Simulation summary

| Crystal | Case | Theory | Remark | Solution energy at the most stable site (relative to the free gas, negative if bound, median of 5 cells) [eV] |
|---|---|---|---|---|
| amorphous GeS2 | one HF molecule | PBE0-D3(BJ) on r2SCAN+rVV10 geometries | not checked against measurements; a learned potential made the glass | -0.41 |